At the GFN1-xTB (tight binding) level, GeSi5C6 (P3m1) (-4.5% biaxial strain in the (0001) plane) shows a strain energy of 74.63 meV/atom and an average in-plane stress (σxx + σyy)/2 (tensile > 0) of -24.72 GPa.

At the PET-OMAD-S (machine-learned potential) level, KIr4O8 (I4/m) (-3% biaxial strain in the (001) plane, other dimensions held) shows a strain energy of 15.49 meV/atom and an average in-plane stress (σxx + σyy)/2 (tensile > 0) of -7.269 GPa.